DFT results

Calculations on an O atom (in C6H17N2OZr; bonded to H and Zr, and to Zr of the surface) of the adsorbed product of the step O-Zr(NEtMe)3* + H2O → O-Zr(NEtMe)2(OH)* + HNEtMe (earlier: Zr(NEtMe)4 binds at O-H and loses NEtMe as HNEtMe) on ($\bar{1}$11)-oriented monoclinic ZrO$_{2}$ after surface hydroxylation (4.5 × 10¹⁴ OH/cm² in bridging sites) (coverage 0.75 per nm²) with r2SCAN on r2SCAN+rVV10 geometries (remark: the product may have lower forms) yield a Bader effective charge of oxygen in the ground state of -1.37 e, a Bader charge on core-ionised O, counting the hole's positive charge of -0.83 e and an increase in the adsorbate's Bader electron population with the core hole (an overestimate of the charge transfer) of 0.21.
Calculations on molecular O$_{2}$ at an interstitial site in a-InGaZnO$_{4}$ generated with a cooling rate of 270 K/ps (at a site beside a void where it rests at charge 0 as a triplet O2 molecule, with O bonded to no metal, and O bonded to In at 2.52 Å) with HSE06 (relaxed in HSE06) (remark: a learned potential made the glass; not checked against measurements, and a related check on crystals missed; one site in one model) yield a (0/2-) transition level below the conduction band of 0.46 eV, a (0/-) acceptor level below the conduction band of 0.71 eV and a (-/2-) double acceptor level below the conduction band of 0.20 eV.
Calculations on perovskite-structured YScO$_{3}$ (stress-free, space group Pnma, pseudocubic axes a ≤ b ≤ c, single domain at 0 K and fixed strain) with r2SCAN+rVV10 with PBEsol's Born charges and ε∞ yield a smallest eigenvalue of the static dielectric tensor of 21.0, a median eigenvalue of the static permittivity tensor ε$_{s}$ of 24.2 and an ε$_{static}$ (largest eigenvalue) of 32.5.
With HSE06, we obtain for the Cu interstitial ($\mathrm{Cu_{i}}$) in anatase (TiO$_{2}$) (with the pure elements as reservoirs) (remark: a lower state may be missing; not checked against measurements) an energy of defect formation with the Fermi level at the gap centre of -1.16 eV, an energetically most favorable charge state, Fermi level halfway between VBM and CBM of 2 e, a formation energy (charge +3, Fermi level at VBM) of -6.13 eV, a formation energy (charge +2, Fermi level at VBM) of -4.84 eV and a formation energy (charge +1, Fermi level at VBM) of -1.70 eV.
Calculations on the etch step (*O)2Si(OH)2 + H2O(g) + NH3(g) → (*O)Si(OH)3 + *OH + NH3(g) (H2O breaking the Si-O back bond, with NH3 as the proton's relay) on hydroxylated (0001) surface of α-quartz SiO$_{2}$ with 9.7 geminal Si-OH groups per nm² (1.44 nm² cell) with transition-state theory on RPBE//r2SCAN+rVV10 (remark: r2SCAN+rVV10 missed its lab check on barriers; the products lie above the transition state) yield a log10 of the forward rate constant (s⁻¹) at 25 °C, starting from the adsorbed reactant of -21.4, a log10 of the forward rate constant (s⁻¹) at 250 °C, starting from the adsorbed reactant of -7.4 and a log10 of the forward rate constant (s⁻¹) at 600 °C, starting from the adsorbed reactant of 0.1.
With ωB97M-V//ωB97X-D3(BJ), we obtain for the gas-phase dissociative ionization e⁻ + GeMe(SiH3) → GeMe⁺ + SiH3 + 2 e⁻ (remark: not checked against measurements) a thermochemical threshold E$_{th}$(0 K) of 9.30 eV.
Calculations on isolated Ta atom on a suspended pristine InSe monolayer with RPBE on r2SCAN+rVV10 geometries (remark: the same calculation in r2SCAN+rVV10 missed its lab check; the atom pulls one of the sheet's from its place) yield a transition-state energy relative to the isolated atom, for passage through the sheet of -2.99 eV.
With ωB97M-V//r2SCAN+rVV10, we obtain for the ligand transfer F* + SiCl2(CH3)2 → Cl* + SiFCl(CH3)2, which hands Cl to a top Hf atom (originally bonded to 6 F) on (100) HfF$_{4}$ surface (1.52 nm² cell) (remark: r2SCAN+rVV10 missed its lab check on barriers) an activation energy from the adsorbed state of 1.02 eV, a transition-state energy vs. reactants at infinite separation of 0.03 eV, a reverse barrier from the adsorbed products of 1.03 eV and an overall activation barrier including product desorption (maximum energy increase from any state to a subsequent one) of 1.02 eV.